Computed values

| formula | space group | case | theory | remark | result |
|---|---|---|---|---|---|
| ordered Sn₀.₂₅Ge₀.₅₆₂₅Si₀.₁₈₇₅ | #8 | -3% isotropic strain within the (100) plane | MACE-MPA-0 (machine-learned potential) | - | E(ε) − E(0) 18.38 meV/atom; ⟨σ_∥⟩ (tension positive) -4.019 GPa |
| GaAl₂PAs₂ | #156 | +0.75% isotropic strain within the (0001) plane | rSCAN | - | E(ε) − E(0) 1.345 meV/atom; ⟨σ_∥⟩ (tension positive) 1.334 GPa |
| Au2Cu2In3Sn | Pmm2 | +2% biaxial strain in the (010) plane, other dimensions held | PET-OMat-S (machine-learned potential) | - | E(ε) − E(0) 7.087 meV/atom; ⟨σ_∥⟩ (tension positive) 2.612 GPa |
| Cu2O | Pn-3m | +2% uniaxial strain along [110], other dimensions held | rigid-ion Morse (force field) | - | E(ε) − E(0) 2.064 meV/atom; σ (uniaxial, tension positive) 2.527 GPa |
| MnCoNi6 | P4/mmm | -2% uniaxial strain along [001] | MACE-MPA-0 (machine-learned potential) | - | E(ε) − E(0) 2.436 meV/atom; σ (uniaxial, tension positive) -3.370 GPa |
| NaBiS₂ | #166 | -1.6% isotropic strain within the (0001) plane | PBE | - | E(ε) − E(0) 3.942 meV/atom; ⟨σ_∥⟩ (tension positive) -1.555 GPa |
| In₃PAsSb | #44 | -0.75% isotropic strain within the (001) plane | AM05 | - | E(ε) − E(0) 0.820 meV/atom; ⟨σ_∥⟩ (tension positive) -0.560 GPa |
| MnFe₂Ni₉ | #65 | -1.5% isotropic strain within the (001) plane | MEAM (force field) | - | E(ε) − E(0) 4.113 meV/atom; ⟨σ_∥⟩ (tension positive) -3.980 GPa |
| ordered InP₀.₆As₀.₄ | #160 | uniaxially strained by +1.5% along [0001] | PBEsol | - | E(ε) − E(0) 1.778 meV/atom; σ (uniaxial, tension positive) 1.468 GPa |
| TiSiC₂ | #156 | -1% isotropic strain within the (0001) plane | LDA | - | E(ε) − E(0) 2.971 meV/atom; ⟨σ_∥⟩ (tension positive) -4.248 GPa |
| WS2 | P63/mmc | +2.4% biaxial strain in the (0001) plane, other dimensions held | LDA | - | E(ε) − E(0) 18.70 meV/atom; ⟨σ_∥⟩ (tension positive) 7.013 GPa |
| ordered Mg₀.₂₅Cd₀.₂₅Zn₀.₅O | #38 | uniaxially strained by -1% along [100] | PBEsol | - | E(ε) − E(0) 0.408 meV/atom; σ (uniaxial, tension positive) -1.045 GPa |
| In2Ga2SSe3 | P3m1 | -3% uniaxial strain along [11-20], other dimensions held | PBEsol | doubtful: it includes the strain energy of another functional's geometry | E(ε) − E(0) 3.399 meV/atom |
| Ti2Se3S | - | sheet, +3% biaxial strain in its plane | r2SCAN | - | E(ε) − E(0) 19.25 meV/atom; mean in-plane 2D stress (positive = tensile) 3.068 N/m |
| sellaite (MgF₂) | - | -0.5% isotropic strain within the (001) plane | PET-MAD-S 1.6+D3(BJ) (machine-learned potential) | - | E(ε) − E(0) 0.336 meV/atom; ⟨σ_∥⟩ (tension positive) -1.030 GPa |
| HfSnO4 | Cmmm | -2.25% biaxial strain in the (001) plane | LDA | - | E(ε) − E(0) 13.90 meV/atom; ⟨σ_∥⟩ (tension positive) -8.278 GPa |